{"formula": "Au1 Cu2 La2", "sg": "P4/mbm", "xc": "r²SCAN+rVV10", "density of states within about 0.4 eV of the Fermi level [states/eV per atom]": 0.720}
{"formula": "Au1 Ca1 Si3 Sr1", "sg": "Fmmm", "case": "Sb at the Si position (site 1 of 2), sublattice concentration 1/12", "xc": "AM05", "density of states within about 0.4 eV of the Fermi level [states/eV per atom]": 0.255}
{"formula": "ordered Ba0.5Sr0.125Ca0.375", "sg": "P4/mmm", "case": "neutral Ba vacancy, simulation box of 32 atoms", "xc": "DFT-r2SCAN", "density of states within about 0.4 eV of the Fermi level [states/eV per atom]": 1.554}
{"formula": "cobalt monotelluride", "sg": "P4/nmm", "case": "Ga at the Co position, sublattice concentration 1/16", "xc": "r²SCAN+rVV10", "density of states within about 0.4 eV of the Fermi level [states/eV per atom]": 0.852}
{"formula": "Hf1 Ir1 Mo1 Zr1", "sg": "F-43m", "xc": "TASK", "density of states within about 0.4 eV of the Fermi level [states/eV per atom]": 0.751}
{"formula": "O4 Ti1 V1", "sg": "Pmc2_1", "xc": "DFT-PBEsol", "density of states within about 0.4 eV of the Fermi level [states/eV per atom]": 0.244, "spin polarisation near the Fermi level [%]": 67.40, "largest spin moment on one atom [μB]": 0.776}
{"formula": "Ag9 Bi2 Y1", "sg": "C2/m", "case": "neutral Y on the Ag site (site 1 of 3), simulation box of 36 atoms", "xc": "BEEF-vdW", "density of states within about 0.4 eV of the Fermi level [states/eV per atom]": 0.442}
{"formula": "Ba2ZrCrO6", "sg": "I4/mmm", "case": "neutral Cr interstitial, 30-atom cell", "xc": "DFT-r2SCAN", "density of states within about 0.4 eV of the Fermi level [states/eV per atom]": 0.241, "spin polarisation near the Fermi level [%]": 100, "net spin moment of the cell [μB]": 12}
{"formula": "V4Rh4Co", "sg": "I4/mmm", "xc": "DFT-HSE06", "density of states within about 0.4 eV of the Fermi level [states/eV per atom]": 0.659}
{"formula": "HfTi3C2N2", "sg": "Pmmm", "case": "neutral Hf vacancy, 32-atom cell", "xc": "DFT-r2SCAN", "density of states within about 0.4 eV of the Fermi level [states/eV per atom]": 0.252}
{"formula": "ordered Mg1.5Zn0.5Au", "sg": "P4/mmm", "case": "neutral Mg vacancy (next to 4 Au, 6 Mg and 4 Zn), simulation box of 24 atoms", "xc": "BEEF-vdW", "density of states within about 0.4 eV of the Fermi level [states/eV per atom]": 0.301}
{"formula": "ordered Mg0.5Cd0.5Te", "sg": "C2/m", "case": "neutral Te vacancy (next to 4 Cd and 2 Mg), simulation box of 48 atoms", "xc": "DFT (LDA)", "density of states within about 0.4 eV of the Fermi level [states/eV per atom]": 0.132}
{"formula": "Br1 Nb2 Pt2 S7", "sg": "Cm", "case": "distant dopant pair", "xc": "DFT (LDA)", "remark": "doubtful: the average over energy may be far from the value at the Fermi level itself, and can even change the other way", "density of states within about 0.4 eV of the Fermi level [states/eV per atom]": 0.373}
{"formula": "Al6 Ni1 Ta1", "sg": "C2", "xc": "r²SCAN+rVV10", "density of states within about 0.4 eV of the Fermi level [states/eV per atom]": 0.317}
{"formula": "Au1 Ga2 Pd2", "sg": "P4/mbm", "case": "Cd at the Au position, sublattice concentration 1/6", "xc": "DFT-r2SCAN", "remark": "doubtful", "density of states within about 0.4 eV of the Fermi level [states/eV per atom]": 0.255}
{"formula": "Ba2 Bi2 O7", "sg": "Imma", "case": "Cs at the Ba position (site 2 of 2), sublattice concentration 1/8", "xc": "DFT-PBEsol", "density of states within about 0.4 eV of the Fermi level [states/eV per atom]": 0.486}
{"formula": "Cr3Si", "sg": "Pm-3n", "case": "Mg substituting for Si, 1 in 8", "xc": "r²SCAN+rVV10", "density of states within about 0.4 eV of the Fermi level [states/eV per atom]": 0.640}
{"formula": "Bi3 Pd8 Sb1 Sr4", "sg": "Fmm2", "xc": "vdW-DF-C09", "density of states within about 0.4 eV of the Fermi level [states/eV per atom]": 0.466}
{"formula": "Hf4S3Se4Te", "sg": "P3m1", "case": "Zr substituting for Hf (site 2 of 4), 1 in 12", "xc": "rVV10", "density of states within about 0.4 eV of the Fermi level [states/eV per atom]": 0.225}
{"formula": "Al4 Au2 Si1 Y1", "sg": "P4/nmm", "xc": "HSE03", "density of states within about 0.4 eV of the Fermi level [states/eV per atom]": 0.193}
{"formula": "Sr3ZrFe2O9", "sg": "P-3m1", "xc": "DFT-HSE06", "density of states within about 0.4 eV of the Fermi level [states/eV per atom]": 0.049, "spin polarisation near the Fermi level [%]": 97.95, "largest spin moment on one atom [μB]": 3.625}
{"formula": "Sc6P2As3Sb", "sg": "P-1", "case": "Ge substituting for As (site 1 of 2), 1 in 9", "xc": "DFT-r2SCAN", "density of states within about 0.4 eV of the Fermi level [states/eV per atom]": 0.159}
{"formula": "Cu1 In5", "sg": "I4/mcm", "case": "Fe at the Cu position, sublattice concentration 1/4", "xc": "DFT-HSE06", "remark": "doubtful", "density of states within about 0.4 eV of the Fermi level [states/eV per atom]": 0.286}
{"formula": "Al4 Cu1 Ni2", "sg": "C2/m", "case": "Pd at the Ni position (site 2 of 2), 25% Pd doping", "xc": "optPBE-vdW", "density of states within about 0.4 eV of the Fermi level [states/eV per atom]": 0.317}